Simulation summary

ZnSr₃Sb₂O₉ (space group P-3m1, No. 164), (10-10)-oriented surface by r2SCAN meta-GGA → surface energy 1.00 J m-2